DFT results

We ran DFT (PBEsol) on stannite-type copper zinc tin sulfide (+3% axial strain along [100] at fixed cross-section) and found that its calculated band gap is 0.0 eV.
We ran DFT (PBEsol) on MgSr5S6 (C2/m) (-1.2% strain applied along the [010] axis) and found that its lowest optical phonon at the zone centre (negative if imaginary) is 96.12 cm⁻¹.
We ran TASK on ordered Cs1.5K0.5AuAs0.5P0.5 (Pm) and found that its calculated smallest direct gap is 1.763 eV.
We ran HSE12 on Zr2P2S (I4/mmm) and found that its calculated band gap is 0.0 eV.